First-principles data

Task: estimate the r2SCAN molecular dynamics result for one impact of a neutral 25 eV H atom on bare W(110) (incident along the normal, on a line that passes 0.87 Å from W at the top and 0.84 Å from W 2.1 Å below the top, slab at 0 K) (remark: not checked against measurements; one trajectory, not a mean; leaves out the loss to the electrons, which may be larger).
Answer: final kinetic energy of the scattered H atom 22.91 eV, E$_{out}$/E$_{in}$ for reflected H 91.6 %, H reflection angle (from the surface normal) 51 degrees and scattering angle θ of reflected hydrogen (from the direction of incidence) 129 degrees